Simulation summary

| compound | space group | functional | bulk modulus [GPa] |
|---|---|---|---|
| HfTi2Ru3 | P4/mmm | PET-OMAD-S (machine-learned potential) | 202 |